According to r²SCAN, CsTi2O3F3 [#80] has a density of 4.07 g/cm³, an energy above competing phases of -9 meV/atom and a cohesive energy of 5.80 eV/atom.
According to PBE, cesium aluminate [#64] has a net moment of 0.00 μB/atom.